DFT results

Crystal & Space group & System & Theory & Remark & Result \\
\hline
Ti$_2$VIr$_3$ & No. 123 & - & DFT (PBEsol) & - & theoretical band gap 0.00 eV \\
MnRuNiAl & No. 216 & (1 1 0) surface, 6.2 Å thin film & DFT (r2SCAN) & - & surface energy 2.23 J/m² \\
NaSbSeS & No. 10 & - & optB88-vdW & - & median energy of the optical transitions 3.217 eV \\
MnFeSn$_4$ & No. 97 & (1 0 0) surface, 9.7 Å thin film & HISS & - & net moment 1.08 μB per atom \\
MgVO$_2$ & No. 141 & Sr substituting for Mg, 1 out of 8 & BLYP & - & net spin moment of the cell 0.000 μB; largest spin moment on one atom 2.378 μB \\
LaPt$_2$Ge & No. 62 & (1 0 0) surface, 11.4 Å thin film & optB88-vdW & - & density of states within about 0.2 eV of the Fermi level 0.557 states/eV per atom \\
Zr8N2O & C2/m & - & MACE-MPA-0 (machine-learned potential) & without LO-TO splitting & top optical phonon 467 cm⁻¹ \\
Ta$_2$Fe$_3$Co & - & (10$\bar{1}$0) slab, slab thickness of about 12 Å, indexed in the ordered cell, Fe atoms nearest the surface replaced with Mo & DFT (PBEsol) & - & work function 4.26 eV \\